DFT results

| compound | system | theory | remark | initial-state In 1s binding-energy shift (relative to its element's mean in the defect-free film) [eV] | initial-state In 1s binding-energy shift (relative to the same atom without the defect) [eV] |
|---|---|---|---|---|---|
| non-crystalline In–Ga–Zn oxide with [In]:[Ga]:[Zn] = 5:1:3 | In atom (bonded to 6 O; 2.52 Å from the defect) at interstitial H (charge -1; as a hydroxyl; nearest metals In at 2.5 Å, In at 2.6 Å, In at 2.6 Å, In at 2.7 Å and Zn at 3.4 Å) | r2SCAN | not checked against measurements; a learned potential made the glass; it may ionize in a larger cell; metals trap two of the electrons, and in HSE06 such forms are almost never as stable as charge +1; includes a lasting rearrangement of the glass; without the cell's charged background, about 0.2 eV higher per unit of positive charge; with the core hole its sign may differ | -0.02 | 0.17 |